First-principles data

crystal; space group; case; functional; remark; result
diamond-cubic Ge; Fd-3m; N on Ge's site next to interstitial O, at the measured lattice, charge +1, atom: O with 2 Ge at 1.76 to 1.82 Å, part of the defect; r²SCAN ΔSCF; "such values missed their lab check; one k-point can split like atoms by about 0.3 eV"; "ΔEB(O 1s) relative to O_i (q = 0) 0.47 eV; initial-state term of ΔEB(O 1s) (reference: interstitial O, defect charge 0) 0.49 eV; O 1s XPS shift due to final-state effects (referenced to interstitial oxygen in the 0 charge state) -0.02 eV"
InGaZnO4; P2/m; Si on Ga's site next to Si on Ga's site, Ga and Zn ordered in rows, charge +2, atom: O with 1 Si at 1.63 Å and 2 Zn at 2.00 Å, 1.6 Å from the defect; r²SCAN ΔSCF; such values missed their lab check; "O 1s binding energy shift with respect to the corresponding site in the pristine bulk 1.19 eV; O 1s core-level shift with respect to the site-averaged pristine bulk value 1.27 eV; O 1s initial-state CLS vs. the equivalent site in defect-free bulk 0.69 eV; final-state contribution to the O 1s core-level shift relative to the same site in the perfect crystal 0.50 eV"
In-Ga-O in the amorphous phase (In:Ga at. ratio 2:1); -; "O atom (neighbours Ga at 1.81 Å (which has 4 O), In at 2.13 Å (5 O), In at 2.15 Å (7 O); 2.25 Å from the defect) at an O vacancy (charge +2; the missing O was bonded to 2 In and 2 Ga; nearest metals Ga at 2.2 Å, In at 2.6 Å, In at 2.7 Å, Ga at 2.7 Å and Ga at 3.4 Å)"; r²SCAN ΔSCF; "not checked against measurements; a learned potential made the glass; without the cell's charged background, about 0.2 eV higher per unit of positive charge"; O 1s binding energy relative to the average for oxygen in the defect-free film 0.12 eV
SiO2/Si(001) interface at a compressive biaxial strain of 1.5%; -; "O atom (bonded to 2 Si at 1.61 to 1.63 Å with an angle of 166°; 1.6 Å from the defect's centre; 0.4 Å into the amorphous SiO2 from the interface) at a Si dangling bond (backed by two Si and one O) (charge 0; spin moment 1 μB; 0.8 Å into the Si from the interface) in a stack"; r²SCAN ΔSCF on HSE06 geometries; "atoms' shifts narrowly missed their lab check; one small model of the interface; the mean of any spin-split line"; O 1s CLS vs. mean BE inside defect-free a-SiO2 -1.02 eV
In-Zn-O in the amorphous phase (In:Zn at. ratio 1:2); -; "O atom (of a hydroxyl; neighbours Zn at 1.99 Å (which has 4 O), Zn at 2.04 Å (4 O), Zn at 2.06 Å (4 O); H at 0.969 Å; 0.97 Å from the defect) at interstitial H (charge -1; as a hydroxyl; nearest metals Zn at 2.5 Å, Zn at 2.5 Å, In at 2.5 Å, Zn at 2.6 Å and Zn at 2.8 Å)"; HSE06 ΔSCF on r²SCAN geometries; "a learned potential made the glass; metals trap two of the electrons, and in HSE06 such forms are almost never as stable as charge +1; without the cell's charged background, about 0.2 eV higher per unit of positive charge"; O 1s binding energy relative to the average for oxygen in the defect-free film 2.12 eV
amorphous HfO2 sandwiched between Ti3AlC(001) electrodes; -; "O atom (bonded to 4 Hf at 2.01 to 2.48 Å; 4.2 Å into the amorphous HfO2 from the electrode's outer plane) in a stack"; LAK ΔSCF on r²SCAN geometries; "atoms' shifts narrowly missed their lab check; one small model of the interface; the stack's own moments are left out; the shift's zero is unsure by a few tenths of an eV"; ΔBE(O 1s) vs. the mean in amorphous HfO2 at 3–5.5 Å from the metal 0.17 eV
amorphous 1:1:2 indium-gallium-zinc oxide; -; "O atom (of a hydroxyl; neighbours Zn at 1.92 Å (which has 4 O), Zn at 2.01 Å (4 O), In at 2.45 Å (6 O); H at 0.988 Å; 0.99 Å from the defect) at interstitial H (charge +1; as a hydroxyl; nearest metals Zn at 2.3 Å, Zn at 2.5 Å, Ga at 2.5 Å, In at 2.9 Å and Ga at 3.0 Å)"; r²SCAN ΔSCF; "a learned potential made the glass; without the cell's charged background, about 0.2 eV higher per unit of positive charge"; O 1s binding energy relative to the average for oxygen in the defect-free film 1.10 eV
monoclinic HfO2; P21/c; La on Hf's site next to a vacancy of O, charge +1, on the O site with 3 Hf at 2.04 to 2.14 Å, atom: O with 2 Hf at 1.99 to 2.09 Å and 1 La at 2.21 Å, 2.2 Å from the defect; PBEsol ΔSCF on r²SCAN geometries; such values missed their lab check; "O 1s binding energy shift with respect to the corresponding site in the pristine bulk -0.17 eV; O 1s core-level shift with respect to the site-averaged pristine bulk value -0.40 eV"
amorphous 1:3:2 indium-gallium-zinc oxide; -; "O atom (neighbours Ga at 1.85 Å (which has 4 O), Ga at 1.86 Å (4 O), Zn at 2.22 Å (4 O), Zn at 2.24 Å (4 O); 2.52 Å from the defect) at an O vacancy holding one H (charge +1; as H on metal; the missing O was bonded to 1 Ga and 3 Zn; nearest metals Ga at 1.7 Å, Zn at 2.1 Å, Zn at 2.1 Å, Zn at 2.3 Å and Ga at 3.0 Å)"; LAK ΔSCF on r²SCAN geometries; "not checked against measurements; a learned potential made the glass; without the cell's charged background, about 0.2 eV higher per unit of positive charge"; O 1s binding energy relative to the average for oxygen in the defect-free film 0.60 eV
α-quartz SiO2; P3221; (Hf_{Si}–F_{i}) defect complex, charge -1, atom: O with 1 Si at 1.58 Å and 1 Hf at 1.97 Å, 2.0 Å from the defect; HSE06 ΔSCF on r²SCAN geometries; such values missed their lab check; ΔBE(O 1s) vs. defect-free bulk -2.53 eV
amorphous 10:1:1 indium-gallium-zinc oxide; -; "O atom (neighbours In at 2.06 Å (which has 4 O), In at 2.20 Å (6 O), In at 2.20 Å (6 O), In at 2.42 Å (5 O); 2.83 Å from the defect) at an O vacancy (charge 0; the missing O was bonded to 2 In and 1 Ga; nearest metals Ga at 1.8 Å, In at 2.1 Å, In at 2.6 Å, In at 3.1 Å and In at 3.2 Å)"; HSE06 ΔSCF on r²SCAN geometries; "not checked against measurements; a learned potential made the glass; it may ionize in a larger cell"; O 1s binding energy relative to the average for oxygen in the defect-free film 0.47 eV
GaAs; -; (O_{As}–V_{Ga}) defect complex, charge -2, atom: O with 3 Ga at 2.00 Å, part of the defect; PBEsol ΔSCF on r²SCAN geometries; "such values missed their lab check; one k-point can split like atoms by about 0.3 eV; less sure, as charge may have moved towards the hole"; O 1s core-level binding energy shift relative to substitutional O on the As site in charge state +1 -0.60 eV
HfO2 on Si(001); -; "O atom (bonded to 3 Hf at 2.01 to 2.13 Å; 0.1 Å from the defect's centre; 4.3 Å into the amorphous HfO2 from the interface) at an O vacancy (charge +2; 4.2 Å into the amorphous HfO2 from the interface) in a stack"; PBEsol ΔSCF on HSE06 geometries; "atoms' shifts narrowly missed their lab check; one small model of the interface; includes a wider rearrangement of the stack; atoms move off their sites; the defect has rebonded away from its first site; not converged with the cell's size"; "ΔBE (O 1s, same atom, with defect minus without) 0.30 eV; initial-state part of the defect-induced O 1s BE shift (same atom, with vs. without the defect) 0.38 eV; ΔEB^final(O 1s), screening term only, vs. the same atom without the defect -0.08 eV"
cuprite (Cu2O); -; (N_{O}–H_{i}) defect complex, charge 0, atom: O with 4 Cu at 1.83 to 1.87 Å, 3.3 Å from the defect; HSE06 ΔSCF on r²SCAN geometries; such values missed their lab check; ΔBE(O 1s) vs. defect-free bulk -0.14 eV
In-Ga-O in the amorphous phase (In:Ga at. ratio 1:5); -; "O atom (of a hydroxyl; neighbours Ga at 1.88 Å (which has 4 O), In at 2.14 Å (6 O); H at 0.973 Å; 0.97 Å from the defect) at interstitial H (charge +1; as a hydroxyl; nearest metals Ga at 2.4 Å, Ga at 2.6 Å, In at 2.7 Å, Ga at 2.9 Å and Ga at 3.6 Å)"; HSE06 ΔSCF on r²SCAN geometries; "a learned potential made the glass; without the cell's charged background, about 0.2 eV higher per unit of positive charge"; O 1s binding energy relative to the average for oxygen in the defect-free film 1.62 eV
Mo(110)-(2×1) with 0.5 ML of O in threefold hollow sites; -; O atom (bonded to C) of intact adsorbed tricarbonyl(2,3-dimethylbutadiene)ruthenium, areal coverage of 0.89 per square nanometer; PBEsol ΔSCF on r²SCAN+rVV10 geometries; "not checked against measurements; at best metastable, as a reacted form is lower"; O 1s core-level shift relative to O bonded to C in gas-phase Ru(dmbd)(CO)3, with the work function of the adsorbate-free surface added -1.20 eV